Simulation summary

## Al2 As3 Ga3 Sb2 [R3m]
MACE-MPA-0 (machine-learned potential) results
energy of formation: -0.28 eV/atom

## Ca1 F2 [Pnma]
PBEsol results
energy of formation: -3.91 eV/atom
experiment: Ca1 F2 (fluorite, Fm-3m): formation enthalpy -1214 kJ/mol (298 K)